Computed values

## tetragonal NbWRh<sub>3</sub>Co<sub>3</sub> (P-4m2)
SevenNet-0 (machine-learned potential) results
lowest optical phonon at the zone centre (negative if imaginary): 66.00 cm⁻¹

## tetragonal ZrTiN<sub>2</sub> (P4/mmm), -0.5% axial strain in the [001] direction
PET-OMat-S (machine-learned potential) results
lowest optical phonon at the zone centre (negative if imaginary): 217.3 cm⁻¹

## monoclinic Nb<sub>2</sub>W<sub>3</sub>C<sub>2</sub>N<sub>3</sub> (Pm)
TPSS results
density of states within about 0.2 eV of the Fermi level: 0.176 states/eV per atom

## tetragonal Ba<sub>2</sub>ZnN<sub>2</sub> (I4/mmm), biaxial ε<sub>∥</sub> = -3%, (100) plane
PBE0@PBE results
calculated band gap: 1.60 eV

## 1T-ZrTe2 (P-3m1)
rVV10 results
density of states at the Fermi level: 0.315 states/eV per atom
mean Fermi velocity: 3.922 10⁵ m/s
shear modulus (Hill average): 19.64 GPa
Young's modulus (Hill average): 48.44 GPa
elastic constant C11: 69.62 GPa
elastic constant C12: 16.16 GPa

## zincblende copper(I) chloride (F-43m), initial space group R3m
PBEsol+D3(BJ) results
transverse speed of sound in a polycrystal: 1.071 km/s
elastic Debye temperature: 138.1 K
measured: transverse speed of sound 1.456 km/s (zincblende, Hill average from single-crystal stiffnesses, ultrasonic pulse), Debye temperature 240 K (sphalerite, 300 K)

## MgZnO2 (R-3m), -2.4% uniaxial strain along [1-100]
PET-OMat-S (machine-learned potential) results
energy relative to the unstrained cell: 4.103 meV/atom
uniaxial stress, positive in tension: -5.583 GPa

## tetragonal Ga<sub>2</sub>NAs (P-4m2), strained +2.25% in shear between [100] and [001]
PBEsol results
energy relative to the unstrained cell: 1.770 meV/atom
shear stress: 1.547 GPa

## orthorhombic Cu<sub>3</sub>NbSe<sub>2</sub>S<sub>2</sub> (Cmm2)
PBE results
hole mass (harmonic mean over directions): 0.690 m_e

## monoclinic CdZn<sub>5</sub>O<sub>6</sub> (Cm), biaxial ε<sub>∥</sub> = +1.2%, (100) plane
LDA results
mean in-plane stress, positive in tension: 2.647 GPa

## orthorhombic TiZrO<sub>4</sub> (Cmmm)
PW91 results
energy relative to the R-3m structure: -103.1 meV/atom

## trigonal GeSi<sub>7</sub>C<sub>8</sub> (P3m1)
B3LYP results
calculated smallest direct gap: 4.619 eV

## Ga4SeS3 (P3m1), +1.5% biaxial strain in the (0001) plane
r2SCAN+D3(BJ) results
volume: 22.8 Å³ per atom

## cubic LiMnF<sub>3</sub> (P2<sub>1</sub>3)
revPBE results
remark: not the ground state
volume: 12.5 Å³ per atom

## tetragonal In<sub>4</sub>GaP<sub>5</sub> (I-4m2)
LDA results
calculated band gap: 0.61 eV
measured: Ga0.2In0.8P (alloy, F-43m): band gap 1.54 eV (single crystal, 300 K, direct, absorption)

## body-centered cubic iridium
PET-OMat-S (machine-learned potential) results
energy relative to the fcc structure: 650.1 meV/atom

## 2H-molybdenum ditelluride (P6<sub>3</sub>/mmc)
GLLB-SC results
remark: doubtful
hole mass (harmonic mean over directions): 0.713 m_e

## MnVC2 (Amm2)
PBE results
density of states within about 0.2 eV of the Fermi level: 0.673 states/eV per atom
mean Fermi velocity: 2.928 10⁵ m/s
spin polarisation near the Fermi level: -25.29 %
largest spin moment on one atom: 0.648 μB

## monoclinic Pt<sub>2</sub>Ni<sub>2</sub>SiGe<sub>3</sub> (Pm), biaxial ε<sub>∥</sub> = +1.5%, (001) plane
PET-OMat-S (machine-learned potential) results
volume: 15.1 Å³ per atom

## rhombohedral W<sub>4</sub>C<sub>3</sub> (R-3m)
PBE results
density of states within about 0.2 eV of the Fermi level: 0.506 states/eV per atom

## AgCu3O8 (Amm2)
PBE+D3(BJ) results
volume: 10.6 Å³ per atom

## anatase (titanium dioxide)
Buckingham (force field) results
shear modulus (Hill average): 58.64 GPa
Young's modulus (Hill average): 158.4 GPa
energy relative to the C2/m structure: -53.23 meV/atom
Poisson's ratio (Hill average): 0.350
longitudinal speed of sound in a polycrystal: 8.080 km/s
transverse speed of sound in a polycrystal: 3.878 km/s
measured: TiO2 (P42/mnm): Young's modulus 284.2 GPa (density 4250 kg/m3, read from graph); TiO2 (rutile, P42/mnm): shear modulus 109.48 GPa (single crystal, 298 K, Hill average from single-crystal constants, Brillouin scattering), Poisson's ratio 0.281 (single crystal, 298 K, Hill average from single-crystal constants, Brillouin scattering), longitudinal speed of sound 9.2 km/s (polycrystal), transverse speed of sound 5400 m/s (average value)

## monoclinic VPO<sub>5</sub> (vanadyl phosphate) (C2/m)
PBE results
calculated smallest direct gap: 1.956 eV

## gamma'-MoC (P63/mmc), on the lattice of MoN
r2SCAN results
mean distance to the nearest neighbour: 2.168 Å
mean distance from the C site to its 6 nearest neighbours: 2.174 Å